{"formula": "C7H5CuN5O3", "sg": "P-1", "xc": "r²SCAN+rVV10", "net magnetic moment μ [μ_B/atom]": 0.00}
{"formula": "Mg2Ru2Si", "sg": "P4/mbm", "xc": "r2SCAN meta-GGA", "net magnetic moment μ [μ_B/atom]": 0.00}
{"formula": "MgHf2CoIr2Al2", "sg": "P-4m2", "xc": "r2SCAN meta-GGA", "net magnetic moment μ [μ_B/atom]": 0.00}
{"formula": "Bi2PtIrO8", "sg": "P2/m", "xc": "r2SCAN meta-GGA", "net magnetic moment μ [μ_B/atom]": 0.00}
{"formula": "ZnMnRuO6", "sg": "P4_2nm", "xc": "r²SCAN+U", "net magnetic moment μ [μ_B/atom]": 0.00}
{"formula": "V2Mn4Al3C3", "sg": "C2/c", "xc": "r2SCAN meta-GGA", "net magnetic moment μ [μ_B/atom]": 0.00}
{"formula": "MnCu5Al6", "sg": "Immm", "xc": "r2SCAN meta-GGA", "net magnetic moment μ [μ_B/atom]": 0.18}
{"formula": "RbNiSbF6", "sg": "P3", "xc": "r²SCAN+U", "net magnetic moment μ [μ_B/atom]": 0.22}
{"formula": "Sc2Co2Ga", "sg": "Immm", "xc": "r2SCAN meta-GGA", "net magnetic moment μ [μ_B/atom]": 0.00}
{"formula": "Ni9S10", "sg": "P-1", "xc": "r2SCAN meta-GGA", "net magnetic moment μ [μ_B/atom]": 0.03}
{"formula": "Gd2V2O7", "sg": "Fd-3m", "xc": "r²SCAN+U", "net magnetic moment μ [μ_B/atom]": 0.18}
{"formula": "Tl3Ce3VSe8", "sg": "R-3m", "xc": "r²SCAN+rVV10", "net magnetic moment μ [μ_B/atom]": 0.27}
{"formula": "Ti5In", "sg": "P-62m", "xc": "r2SCAN meta-GGA", "net magnetic moment μ [μ_B/atom]": 0.01}
{"formula": "Ba2NpHfO6", "sg": "C2/m", "xc": "r2SCAN meta-GGA", "net magnetic moment μ [μ_B/atom]": 0.00}
{"formula": "Ti4CoIr", "sg": "P4/mmm", "xc": "r2SCAN meta-GGA", "net magnetic moment μ [μ_B/atom]": 0.00}
{"formula": "Pb2Np3S8", "sg": "C2/m", "xc": "r²SCAN+rVV10", "net magnetic moment μ [μ_B/atom]": 0.00}
{"formula": "Cs3V2Cl9", "sg": "P6_3/mmc", "xc": "r²SCAN+U+rVV10", "net magnetic moment μ [μ_B/atom]": 0.00}
{"formula": "Rb3NaPa3Se8", "sg": "R-3m", "xc": "r²SCAN+rVV10", "net magnetic moment μ [μ_B/atom]": 0.20}
{"formula": "MoRh4Pt7", "sg": "P-1", "xc": "r2SCAN meta-GGA", "net magnetic moment μ [μ_B/atom]": 0.00}
{"formula": "CsIn2PuCl6", "sg": "P1", "xc": "r²SCAN+rVV10", "net magnetic moment μ [μ_B/atom]": 0.50}
{"formula": "Sr2CoWO6", "sg": "P-1", "xc": "r²SCAN+U", "net magnetic moment μ [μ_B/atom]": 0.00}
{"formula": "BiTi4S8", "sg": "C2", "xc": "r2SCAN meta-GGA", "net magnetic moment μ [μ_B/atom]": 0.00}
{"formula": "VMn5Si2", "sg": "R-3m", "xc": "r2SCAN meta-GGA", "net magnetic moment μ [μ_B/atom]": 0.00}
{"formula": "CsPuF3", "sg": "C2/m", "xc": "r2SCAN meta-GGA", "net magnetic moment μ [μ_B/atom]": 0.00}